DFT results

| formula | space group | system | functional | work function [eV] |
|---|---|---|---|---|
| Rh2ZrMg | #194 | (11-21) facet | DFT-r2SCAN | 3.91 |
| CuLaSb2 | #129 | (103) facet | DFT-PBEsol | 3.92 |
| AlCuLi | #164 | (10-11) facet | DFT-r2SCAN | 3.30 |
| GaBeMg | #62 | (100) facet | DFT-r2SCAN | 3.35 |
| Zr2W3Re | R-3m | (21-31) surface | DFT-r2SCAN | 3.77 |
| Ti2HfN3 | #12 | (10-1) facet | DFT-r2SCAN | 2.47 |
| SnLi3 | #225 | (110) facet | DFT-r2SCAN | 3.84 |
| Sn3GaPd2 | #122 | (102) facet | DFT-r2SCAN | 4.44 |
| Os10Ta3Zr2Sc5 | #12 | (101) facet | DFT-r2SCAN | 3.83 |
| MnCuS2 | #122 | (110) facet | DFT-r2SCAN | 5.70 |
| Ir3Ta2Ti3O | #193 | (0001) facet | DFT-PBEsol | 4.21 |
| NiTe3 | #12 | (201) facet, no spin | r2SCAN+rVV10 | 4.69 |
| Al4Fe3 | #12 | (40-3) facet | DFT-r2SCAN | 4.51 |
| Ag6Ga7O14 | R-3 | (11-23) surface | DFT-r2SCAN | 6.11 |
| Al2PdRh | #166 | (11-20) facet | DFT-r2SCAN | 4.91 |
| Fe2SmSi2 | #139 | (105) facet, no spin | DFT-PBEsol | 3.63 |